First-principles data

formula & space group & method & formation energy from the elements [eV atom⁻¹] \\
\hline
ordered Al$_{1.5}$Ga$_{0.5}$NAs & Amm2 & HSE06 & -0.5 \\